Simulation summary

Calculations on the aqueous cleavage of the Si-N bond of SiCl(OH)2-NHSiH3 (a cluster model of nitride with leftover Cl) by acid hydrolysis with H3O⁺ (with 3 extra explicit water molecules and 1 M etchant, via an associative route) with ωB97M-V/SMD//B3LYP-D4 (remark: this method missed its lab check) yield a free energy of the pre-reaction complex with respect to the isolated reactants at 25 °C of 36.5 kJ/mol, a first transition-state free energy referenced to the reactants at infinite separation (silicon–oxygen bond formation, 25 °C) of 54.2 kJ/mol, a ΔG for forming the first intermediate, an adduct, from the separate reactants at 25 °C of 31.4 kJ/mol, a Gibbs free energy of the second transition state (H transfer) relative to the separated reactants at 25 °C of 38.1 kJ/mol, a ΔG(separated reactants → adduct Int2) at 25 °C of 13.1 kJ/mol and a Gibbs free energy of TS3 (Si-N bond cleavage) relative to the separated reactants at 25 °C of 39.3 kJ/mol.